Simulation summary

formula; space group; functional; result
Sc₂ZnSb; #38; HSE06 hybrid DFT; "mean density of states in a window of roughly ±0.2 eV centred on E_F 0.518 states/eV per atom; average Fermi velocity 4.199 10⁵ m/s"
RhNiCuSi; #216; AM05; "mean density of states in a window of roughly ±0.2 eV centred on E_F 0.531 states/eV per atom; average Fermi velocity 4.554 10⁵ m/s"
InZrCu4; F-43m; MS-PBEl; mean density of states in a window of roughly ±0.2 eV centred on E_F 0.595 states/eV per atom
Ba₂Fe₂OSe₂F₂; #139; optB88-vdW; "mean density of states in a window of roughly ±0.2 eV centred on E_F 0.404 states/eV per atom; spin polarisation in the vicinity of the Fermi level -49.96 %; maximum spin magnetic moment on a single atom 3.399 μB"